DFT results

We ran r²SCAN on calcium nickel iridium silicide (CaNiIrSi2) (I-4m2, #119) (remark: metallic, and in good metals electrons carry most of the heat) and found that its B/G ratio is 1.73, its speed of sound (longitudinal) is 5.59 km/s, its transverse sound velocity is 3.19 km/s, its mean acoustic wave velocity is 3.55 km/s, its Debye temperature TD is 420 K and its κL,min is 1.1 W m⁻¹ K⁻¹. We ran r²SCAN on intermetallic Ti4GaSn (P-6m2, #187) (remark: metallic, and in good metals electrons carry most of the heat) and found that its B/G ratio is 1.72, its speed of sound (longitudinal) is 5.89 km/s, its transverse sound velocity is 3.37 km/s, its mean acoustic wave velocity is 3.74 km/s, its Debye temperature TD is 432 K and its κL,min is 1.1 W m⁻¹ K⁻¹. When molybdenum chromium arsenide (MoCrAs2) (Pmc21, #26) is calculated with r²SCAN (remark: metallic, and in good metals electrons carry most of the heat), the B/G ratio is 1.39, the speed of sound (longitudinal) is 5.33 km/s, the transverse sound velocity is 3.23 km/s, the mean acoustic wave velocity is 3.57 km/s, the Debye temperature TD is 419 K and the κL,min is 1.0 W m⁻¹ K⁻¹. In experiments on GeO2 (P42/mnm), the longitudinal speed of sound is 8.56 km/s (rutile, 293 K, Hill average of single-crystal elastic constants, ultrasonic pulse), the transverse speed of sound is 4.9 km/s (rutile, 298 K) and the Debye temperature is 870 K (tetragonal). When rutile GeO2 is calculated with r²SCAN, the B/G ratio is 1.69, the speed of sound (longitudinal) is 8.50 km/s, the transverse sound velocity is 4.89 km/s, the mean acoustic wave velocity is 5.43 km/s, the Debye temperature TD is 768 K and the κL,min is 2.3 W m⁻¹ K⁻¹. We ran r²SCAN on Ir2ZrSn (P63/mmc) (remark: metallic, and in good metals electrons carry most of the heat) and found that its B/G ratio is 3.14, its speed of sound (longitudinal) is 4.61 km/s, its transverse sound velocity is 2.18 km/s, its mean acoustic wave velocity is 2.45 km/s, its Debye temperature TD is 278 K and its κL,min is 0.72 W m⁻¹ K⁻¹. When cobalt niobium oxide (Co3NbO8) (Cc, #9) is calculated with r2SCAN+U, the B/G ratio is 2.04, the speed of sound (longitudinal) is 6.65 km/s, the transverse sound velocity is 3.62 km/s, the mean acoustic wave velocity is 4.04 km/s, the Debye temperature TD is 551 K and the κL,min is 1.6 W m⁻¹ K⁻¹. We ran r2SCAN+rVV10 on BaSrGeS4 (P21/m, #11) and found that its B/G ratio is 2.14, its speed of sound (longitudinal) is 4.01 km/s, its transverse sound velocity is 2.15 km/s, its mean acoustic wave velocity is 2.40 km/s, its Debye temperature TD is 241 K and its κL,min is 0.52 W m⁻¹ K⁻¹. When Sr2Pb (Pnma) is calculated with r²SCAN, the B/G ratio is 1.68, the speed of sound (longitudinal) is 2.90 km/s, the transverse sound velocity is 1.67 km/s, the mean acoustic wave velocity is 1.85 km/s, the Debye temperature TD is 162 K and the κL,min is 0.30 W m⁻¹ K⁻¹. When lithium praseodymium germanide (Li8Pr7Ge10) (Cmmm, #65) is calculated with r²SCAN (remark: metallic, and in good metals electrons carry most of the heat), the B/G ratio is 1.28, the speed of sound (longitudinal) is 4.77 km/s, the transverse sound velocity is 2.95 km/s, the mean acoustic wave velocity is 3.25 km/s, the Debye temperature TD is 352 K and the κL,min is 0.78 W m⁻¹ K⁻¹. When Ba2LaZn2TaO8 (P4/mmm, #123) is calculated with r²SCAN, the B/G ratio is 1.90, the speed of sound (longitudinal) is 5.86 km/s, the transverse sound velocity is 3.26 km/s, the mean acoustic wave velocity is 3.63 km/s, the Debye temperature TD is 451 K and the κL,min is 1.2 W m⁻¹ K⁻¹. When RhSnSbO6 (P42nm) is calculated with r²SCAN, the B/G ratio is 2.25, the speed of sound (longitudinal) is 7.08 km/s, the transverse sound velocity is 3.74 km/s, the mean acoustic wave velocity is 4.18 km/s, the Debye temperature TD is 552 K and the κL,min is 1.6 W m⁻¹ K⁻¹. We ran r²SCAN on intermetallic Y2Ir2Ga3 (C2/m, #12) (remark: metallic, and in good metals electrons carry most of the heat) and found that its B/G ratio is 2.37, its speed of sound (longitudinal) is 4.34 km/s, its transverse sound velocity is 2.26 km/s, its mean acoustic wave velocity is 2.53 km/s, its Debye temperature TD is 283 K and its κL,min is 0.70 W m⁻¹ K⁻¹.